{"compound": "anatase TiO2 with 3 Zr for Ti in 8 formula units", "system": "one quasi-random cell, stress-free, space group P2", "method": "PBEsol", "remark": "not checked against measurements", "minimum Γ-point optical phonon wavenumber (24-atom cell, without LO/TO splitting) [cm^-1]": 38, "frequency of the highest zone-center optical mode (24 atoms per cell, no LO/TO splitting) [cm^-1]": 810}
{"compound": "clean Mo(110)", "system": "surface Mo atom (bonded to 10 Mo, and to F and C of the adsorbate; level with the adsorbate-free surface's top heavy atom) beside intact adsorbed hexafluorobutadiene, coverage 0.89 per nm²", "method": "r2SCAN ΔSCF on r2SCAN+rVV10 geometries", "remark": "its lab check passed, but had no case like this; at best metastable, as a reacted form is lower", "binding energy of the Mo 3d5/2 photoemission line (zero at the Fermi level, calibrated using one measured line) [eV]": 227.83, "Mo 3d5/2 CLS relative to the substrate component [eV]": -0.07, "initial-state contribution to the Mo 3d5/2 core-level shift relative to the substrate peak [eV]": 0.10, "Mo 3d5/2 final-state shift vs. the substrate line [eV]": -0.17}
{"compound": "ZnInGaO4", "space_group": "R3m, #160", "system": "point defect Hf_Zn, ordered model, charge +2, no free-carrier scattering, 1e20 defects/cm³", "method": "PBEsol (partly with r2SCAN force constants) + T-matrix and Boltzmann transport", "remark": "the same calculation in r2SCAN missed its lab check on dopants that give free carriers; the defect's scattering is probably a little low; the real, disordered material conducts heat much less well", "average phonon-defect relaxation rate 1/τ at 0.5 THz, force-constant change only [ns⁻¹]": 0.012, "average phonon-defect relaxation rate 1/τ at 1 THz, force-constant change only [ns⁻¹]": 0.18, "average phonon-defect relaxation rate 1/τ at 1.5 THz, force-constant change only [ns⁻¹]": 1.1, "average phonon-defect relaxation rate 1/τ at 2 THz, force-constant change only [ns⁻¹]": 7.4, "average phonon-defect relaxation rate 1/τ at 3 THz, force-constant change only [ns⁻¹]": 23, "average phonon-defect relaxation rate 1/τ at 4 THz, force-constant change only [ns⁻¹]": 34}
{"compound": "a-SiO2 surface model carrying 1.4 free OH per square nanometre", "system": "one impact of a neutral 25 eV Ar atom, incident along the normal, aimed at a point 0.1 Å from the middle of the widest gap between the top atoms, on a line that passes 0.78 Å from O 3.4 Å below the top and 1.48 Å from Si 3.7 Å below the top, slab at 0 K, depths below the host's highest atom, negative above it", "method": "r2SCAN molecular dynamics", "remark": "one trajectory, not a mean; a learned potential made the glass", "depth of the impinging particle after 34.4 fs of simulation time [Å]": 2.60, "depth of the impinging particle after 47.3 fs of simulation time [Å]": 3.12, "depth of the impinging particle after 137.3 fs of simulation time [Å]": 2.67, "depth of the impinging particle after 183.8 fs of simulation time [Å]": 0.98, "depth of the impinging particle after 213.8 fs of simulation time [Å]": -0.19, "depth of the impinging particle after 258.8 fs of simulation time [Å]": -1.98}
{"compound": "Mo(110)/a-Al2O3/Mo(110) MIM structure with 6.2 added oxygen atoms per nm²", "system": "Mo atom (bonded to 14 Mo at 2.68 to 3.24 Å; 4.4 Å into the electrode from the electrode's outer plane) in a stack", "method": "PBEsol ΔSCF on r2SCAN geometries", "remark": "atoms' shifts narrowly missed their lab check; one small model of the interface; the stack has a lower, rebuilt form", "molybdenum 3d5/2 photoelectron binding energy Eb below the Fermi level, calibrated to one experimental reference line [eV]": 228.13, "relative Mo 3d binding energy (mean line inside the electrode set to zero) [eV]": 0.00, "initial-state Mo 3d CLS (vs. electrode interior average) [eV]": 0.00, "final-state (screening) contribution to the Mo 3d binding-energy shift, referenced to the electrode-interior average [eV]": 0.00}
{"compound": "amorphous TiO2 film surface with an areal OH density of 4.1/nm²", "system": "reaction [C4H12NSi]* + Ru(tmm)(CO)3 → [C4H12NSi]Ru(tmm)(CO)2* + CO (Ru(tmm)(CO)3 = tricarbonyl(trimethylenemethane)ruthenium) at a full inhibitor layer of bis(dimethylamino)dimethylsilane (bound by SiMe2(NMe2)2 + H* → SiC4H12N* + C2H7N; 2.0 per nm²), 1.46 nm² cell", "method": "rev-vdW-DF2//r2SCAN+rVV10", "remark": "not checked against measurements; one patch of a glass that a learned potential made", "ΔE, separated reactants → adsorbed products [eV]": 0.61, "reaction energy from the separated reactants to the separated products [eV]": 0.76}
{"compound": "SiH3⁻ + SiH3O channel of dissociative attachment to (SiH3)2O in the gas phase", "method": "ωB97M-V//ωB97X-D3(BJ)", "remark": "not checked against measurements", "thermodynamic energy threshold E_thr at 0 K [eV]": 4.03}
{"compound": "bare NiSi(010), in the setting Pnma, whose b is the shortest axis", "system": "removal of one surface atom as Ni(g), 1.13 nm² cell", "method": "rev-vdW-DF2//r2SCAN+rVV10", "remark": "not checked against measurements; an upper bound", "minimum removal energy over the sites sampled, any ligands coming from the surface [eV]": 5.89}
{"compound": "SiHBr on the Mo/Si-terminated (110) surface of tetragonal MoSi2", "method": "rev-vdW-DF2", "remark": "some starts fell apart, so it may be short-lived", "d_min(Si_ads-Si_surf) [Å]": 2.27, "shortest Si-Mo distance (adsorbate Si, surface Mo) [Å]": 2.61, "shortest H-Mo distance (adsorbate H, surface Mo) [Å]": 1.84, "intra-adsorbate Si–H bond length [Å]": 1.79, "intra-adsorbate Si–Br bond length [Å]": 2.24}
{"compound": "the reaction Ru(tmm)(CO)3* → Ru(CO)3* + tmm* on Ru(0001) precovered with 10.1 H per nm²", "system": "1.59 nm² cell, tmm: trimethylenemethane", "method": "r2SCAN+rVV10//rev-vdW-DF2", "remark": "the same calculation in rev-vdW-DF2 missed its lab check on clean surfaces' barriers; the search may have missed a lower arrangement of the layer; DFT didn't follow the whole path", "ETS relative to the gas-phase reactant [eV]": -2.81}
{"compound": "monoclinic HfO2", "space_group": "P21/c, #14", "system": "point defect Al_Hf, charge 0, spin 1/2, about C1 symmetry, nucleus: Hf with 7 O at 2.03 to 2.29 Å, 2.29 Å from the atom with the most spin", "method": "DD-PBE0 on HSE06 geometries", "remark": "a lower, rearranged state exists; the isotropic part lacks core polarization", "A_iso(¹⁷⁷Hf) [MHz]": -14.7, "dipolar ¹⁷⁷Hf hyperfine coupling constant T (A∥ = a_iso + 2T) [MHz]": -0.77}
{"compound": "clean m-ZrO2(-111)", "system": "N atom (in C6H18N3Zr; bonded to 2 C and Zr, and to Zr of the surface; N-C 1.46 to 1.47 Å, N-Zr 2.22 Å, N-surface Zr 2.37 Å) of reacted Zr(NMe2)4 (split into C6H18N3Zr (on O and Zr) and C2H6N (on Zr)), coverage 0.75 per nm²", "method": "HSE06 ΔSCF on r2SCAN+rVV10 geometries", "remark": "its lab check passed, but had no case like this; other products may be lower", "EB(N 1s) (adsorbate-free surface E_vac = 0, calibrated to one experimental line) [eV]": 402.92}
{"compound": "HF* dissociation to F* and H* on the Rh(111) surface", "method": "optB88-vdW//rev-vdW-DF2", "remark": "the same calculation in rev-vdW-DF2 missed its lab check", "forward activation barrier from the adsorbed reactant [eV]": 0.59, "ETS relative to the gas-phase reactant [eV]": 0.38}
{"compound": "bare (110) facet of IrO2", "system": "etch step *Ir + *OH + HCl(g) → *Ir-Cl + H2O(g) (HCl turning OH into H2O; once the site has reacted with 1 HCl), 1.20 nm² cell", "method": "RPBE//r2SCAN+rVV10", "remark": "not checked against measurements", "reaction energy from the separated reactants to the separated products, at the best site found [eV]": -0.15, "energy of the adsorbed product state with respect to the separated reactants [eV]": -0.98}
{"compound": "the gas-phase dissociative electron attachment e⁻ + RhCl → Rh⁻ + Cl", "method": "B2GP-PLYP-D3(BJ)//ωB97X-D3(BJ)", "remark": "not checked against measurements; an atom's spin-orbit lowering may be too small", "thermodynamic energy threshold E_thr at 0 K [eV]": 2.50}
{"compound": "diamond cubic Si", "system": "point defect Rh_Si, charge 0, spin 1/2, about C3v symmetry, nucleus: Si with 4 Si at 2.35 to 2.36 Å, 6.06 Å from the atom with the most spin, mean of 3 alike", "method": "PBEsol on HSE06 geometries", "remark": "sensitive to the k-mesh", "atomic spin population (Voronoi partitioning) [electrons]": 0.036}